Simulation summary

PBEsol run on Ge3Si3P4As2, S substituting for As (next to 2 Ge and 1 Si) in a sheet, 1 in 6 (remark: doubtful) finished: WF = 3.95 eV
LDA run on zinc-blende CdSe (space group F-43m) finished: E_form = -0.54 eV atom⁻¹; vs measured: CdSe (α (hexagonal), P63mc): formation enthalpy -136 kJ/mol (298 K)
LDA run on ordered W0.5Mo0.5N (space group P3m1) finished: C33 = 672.3 GPa, C44 = 43.43 GPa
LDA run on sodium silver selenide (NaAgSe) (space group P4/nmm), neutral missing Na atom, 24 atoms per supercell finished: calculated electronic gap between occupied and empty levels = 0.000 eV
rSCAN run on indium gallium nitride (In2GaN3) (space group P3m1), neutral missing N atom (site 3 of 6), 36 atoms per supercell finished: calculated electronic gap between occupied and empty levels = 0.000 eV
PBEsol+D3(BJ) run on GaBAl6N8 (space group Pm) (remark: doubtful: it includes the strain energy of another functional's geometry) finished: mixing energy relative to GaAl3N4 and BAl3N4 in the Pm structure = 22.03 meV per atom
r2SCAN run on (11-20)-oriented intermetallic SrCu2Ga surface (space group R-3m), thickness t = 4.2 Å finished: calculated E_gap = 0.00 eV
PBEsol run on TaNbO5 (space group P21/m) finished: calculated E_gap = 2.14 eV
revPBE run on VMoCoNi3 (space group C2) finished: E_form = -0.11 eV atom⁻¹
PBE run on ordered In0.5Ga0.5O, substitutional Cd on the In site in a sheet, 25% Cd-doped finished: z_max − z_min of the atomic positions = 5.300 Å, average nearest-neighbor distance at the 3-coordinate dopant site = 2.105 Å, per-atom area change ΔA/A_0 = 0.696 %
r2SCAN run on Ti2Ta2Si3Ge (space group Pm), substitutional Ga on the Ge site, substituted fraction x = 1/4 finished: density of states within about 0.4 eV of the Fermi energy = 0.525 states/eV per atom
PBE run on Hf2CN (space group C2), substitutional S on the C site (site 3 of 3), substituted fraction x = 1/9 (remark: doubtful) finished: ΔE_sub = 0.90 eV
r2SCAN run on Hf2SSe2Te (space group P3m1) (remark: doubtful) finished: density of states within about 0.4 eV of the Fermi energy = 0.119 states/eV per atom
PBE run on Ti2AlN MAX phase, neutral missing Al atom, 32 atoms per supercell finished: density of states within about 0.4 eV of the Fermi energy = 0.563 states/eV per atom
vdW-DF-cx run on ordered Al1.5Ga0.5O3 (space group R3), substitutional Zn on the Al site (site 2 of 3), substituted fraction x = 1/12 (remark: doubtful: it includes the strain energy of another functional's geometry) finished: ΔE_sub = 5.95 eV
LDA run on (10-11)-oriented intermetallic AuCu4 surface (space group R-3m), thickness t = 6.9 Å finished: γ_surf = 1.59 J m-2; vs measured: Cu0.8Au0.2 (alloy): mean surface energy 1.16 J/m² (1123 K)
PW91 run on ordered Al0.25Ga0.75N (space group P-43m) (remark: doubtful: it includes the strain energy of another functional's geometry) finished: mixing energy relative to GaN and AlN in the F-43m structure = 2.020 meV per atom
LDA run on intermetallic FePt2Ni (space group P4/mmm) (remark: not the ground state) finished: lattice parameter a = 3.781 Å, c lattice constant = 3.592 Å; vs measured: a = 3.871, c = 3.635 Å (ferronickelplatinum)
vdW-DF-cx run on ordered HfS1.25Se0.75 (space group Cm), nanosheet, 1L finished: EA = 5.19 eV
PET-OMat-S (machine-learned potential) run on NaLi3Ge8N12 (space group Cm) finished: incompressibility = 123 GPa
PBEsol run on ZrWC2, (11-20) film, about 9 Å thick (on the ordered crystal's own axes) finished: density of states within about 0.2 eV of the Fermi energy = 0.538 states/eV per atom
PBEsol run on RuCoNi2Ge4 (space group Pm), neutral Co vacancy (site 2 of 2), 32-atom cell finished: density of states within about 0.4 eV of the Fermi energy = 0.418 states/eV per atom, M_tot per cell = 0.005 Bohr magnetons, maximum spin magnetic moment on a single atom = 0.003 Bohr magnetons
PBE+D3(BJ) run on (110)-oriented c-BP surface, thickness t = 6.4 Å finished: EA = 5.15 eV
PBEsol run on Ti2Si3C5 (space group P3m1), neutral missing Si atom (site 1 of 3), 30 atoms per supercell (remark: doubtful: the moment doesn't fit the electron count, so bands are partly filled on this k-mesh) finished: M_tot per cell = 0.842 Bohr magnetons, maximum spin magnetic moment on a single atom = 0.273 Bohr magnetons
PBEsol run on alpha-Si3N4, substitutional Al on the Si site (site 1 of 2), substituted fraction x = 1/12 finished: lattice parameter a = 7.835 Å, c lattice constant = 5.641 Å, average nearest-neighbor distance at the 4-coordinate dopant site = 1.839 Å, volumetric strain based on volume per atom = 1.547 %
PBE+D3(BJ) run on zinc-blende AlP finished: volume per atom = 20.3 Å³/atom
PBEsol run on Zr2NbCN2 (space group Imm2), substitutional O on the N site (site 1 of 2), 25% O-doped finished: density of states within about 0.4 eV of the Fermi energy = 0.386 states/eV per atom
PBE+D3(BJ) run on nickel selenide (NiSe) (space group P4/nmm), nanosheet, 2 ML finished: WF = 4.86 eV
PBEsol+D3 run on BiSb3Se3Te3 (space group Cm), nanosheet, 1L (remark: doubtful) finished: EA = 4.71 eV
PBEsol run on (100)-oriented O'3-NaNiO2 surface (space group C2/m), thickness t = 5.0 Å finished: E_vac − E_VBM = 6.43 eV
HSE06@PBE run on BN, substitutional Si on the B site in a sheet, substituted fraction x = 1/16 finished: calculated largest energy gap near the Fermi level = 2.720 eV, calculated electronic gap between occupied and empty levels = 2.720 eV, M_tot per cell = 1 Bohr magnetons, maximum spin magnetic moment on a single atom = 0.247 Bohr magnetons
PBE run on (111)-oriented diamond cubic Si surface, 19.0 Å film with H-terminated surfaces finished: centre-to-centre vertical distance between the film's highest and lowest atoms other than hydrogen = 16.53 Å, minimum interatomic distance excluding H atoms = 2.361 Å